Simulation summary

crystal & space group & method & result \\
\hline
SrCaCuGe$_2$Si & No. 69 & DFT-r2SCAN & reflectivity (450 nm) 47 %; reflectivity (550 nm) 44 %; reflectivity (633 nm) 43 %; reflectivity (650 nm) 42 % \\
Tb$_3$Ga$_5$O$_{12}$ garnet & - & DFT-r2SCAN & formation energy -2.83 eV atom⁻¹ \\
HfPtZn$_2$ & No. 63 & DFT-r2SCAN & lightness in the CIE L*a*b* color space 76; redness (a*) 2; CIE 1976 b* coordinate -3; CIELAB chroma 3 \\
BaIn2Si3O10 & P21/m & DFT-HSE06 & calculated energy band gap 4.91 eV \\
Li3Mn3RhS8 & R-3m & DFT-r2SCAN & plasma energy 2.00 eV; Fermi velocity v$_F$ (rms) 2.91 ×10⁵ m/s; ρλ 38.1 ×10⁻¹⁶ Ω m²; ω$_p$,min 1.40 eV; maximum plasma energy ħω_p 2.24 eV; resistivity–mean free path product along the best axis 31.3 ×10⁻¹⁶ Ω m² \\
La3Ag3Bi4 & I-43d & r2SCAN+rVV10 & C11 109 GPa; C12 44.2 GPa; C44 38.6 GPa \\
tungsten(IV) sulfide & No. 187 & r2SCAN + SOC & spin-splitting energy ΔE (VB) 0.00 meV; spin-orbit-induced spin splitting in the conduction band 42 meV \\
Mo$_3$CrGa$_2$C$_2$ & No. 156 & DFT-r2SCAN & ε″ (interband, 3 eV) 18; ε″ (interband, 5 eV) 11 \\
Rb$_3$TlAu$_6$Se$_5$ & No. 157 & r2SCAN+rVV10 & NN Au–Se separation 2.43 Å; NN Tl–Se separation 3.13 Å; NN Rb–Se separation 3.38 Å \\
Ca2LaAgTe4 & P2/m & r2SCAN+rVV10 & C44 27.1 GPa; C55 26.8 GPa; C66 18.2 GPa; C15 -8.4 GPa; C25 6.0 GPa; C35 -1.7 GPa \\
AlRuO$_4$ & No. 14 & DFT-r2SCAN & mean local plus induced spin moment per Ru atom 2.58 μB \\
CsSb$_2$ & No. 12 & r2SCAN+rVV10 & V/N 43.0 Å3/atom \\
ZnHf(SO4)3 & R3c & DFT-r2SCAN & electron occupation of the 3d subshell per zinc atom 10; Zn 3d-band center vs. VBM (occupied states) -3.36 eV; electron occupation of the 5d subshell per hafnium atom 1.7; Hf 5d-band center vs. VBM (occupied states) -4.80 eV; electron occupation of the 3p subshell per sulfur atom 1.2; S 3p-band center vs. VBM (occupied states) -6.32 eV \\
Cs$_3$PdF$_6$ & No. 128 & DFT-r2SCAN & electron occupation of the 5p subshell per cesium atom 5.9; Cs 5p-band center vs. VBM (occupied states) -7.17 eV; electron occupation of the 4d subshell per palladium atom 7.9; Pd 4d-band center vs. VBM (occupied states) -2.99 eV; electron occupation of the 2p subshell per fluorine atom 5.7; F 2p-band center vs. VBM (occupied states) -3.50 eV \\
SrAg2Ga2 & I4/mmm & DFT-r2SCAN & electron occupation of the 4d subshell per silver atom 9.8; centre of gravity of the occupied Ag 4d states with respect to the Fermi energy -5.15 eV; electron occupation of the 4s subshell per gallium atom 1.4; centre of gravity of the occupied Ga 4s states with respect to the Fermi energy -6.41 eV; electron occupation of the 4p subshell per gallium atom 2.7; centre of gravity of the occupied Ga 4p states with respect to the Fermi energy -2.42 eV \\
Tl$_3$ZrF$_7$ & No. 160 & DFT-r2SCAN & calculated energy band gap 3.69 eV \\
Ti$_5$Si & No. 65 & DFT-r2SCAN & formation energy -0.28 eV atom⁻¹ \\
LaEuH$_5$ & No. 109 & DFT-r2SCAN & abs(C$_Q$) for Eu 19.1 MHz; highest nuclear quadrupole resonance frequency of europium 5.21 MHz \\
In4GaI5 & I4/m & r2SCAN+rVV10 & NN Ga–I separation 3.26 Å; NN In–I separation 3.38 Å \\
chromium orthoniobate & No. 12 & r2SCAN+U & electron mass 3° off the c-axis 0.89 m0; CB effective mass m$_e$* at 3° from the a* direction 21 m0; electron effective mass along the b axis 25 m0 \\
Ni2CrSe4 & P-1 & DFT-r2SCAN & electric field gradient (EFG) V$_{zz}$ at nickel nuclei 3.97 ×10²¹ V/m²; electric field gradient asymmetry η at the nickel nucleus 0.13; abs(C$_Q$) for Ni 15.5 MHz; highest nuclear quadrupole resonance frequency of nickel 7.80 MHz; electric field gradient (EFG) V$_{zz}$ at chromium nuclei -0.96 ×10²¹ V/m²; electric field gradient asymmetry η at the chromium nucleus 0.48 \\
LaMg$_8$Ir$_4$ & No. 139 & DFT-r2SCAN & ε″ (interband, 0.5 eV) 76; ε″ (interband, 0.75 eV) 51; ε″ (interband, 1 eV) 37; ε″ (interband, 1.25 eV) 22; ε″ (interband, 1.5 eV) 14; ε″ (interband, 2 eV) 12 \\
half-Heusler MgCuSn & - & DFT-r2SCAN & plasma energy 7.17 eV; Fermi velocity v$_F$ (rms) 10.8 ×10⁵ m/s; ρλ 10.7 ×10⁻¹⁶ Ω m² \\
CaBiPuO6 & P-31c & r2SCAN+U & average Bader volume of Ca 12.9 Å^3; average Bader volume of Bi 18.4 Å^3; average Bader volume of Pu 13.1 Å^3; average Bader volume of O 15.4 Å^3 \\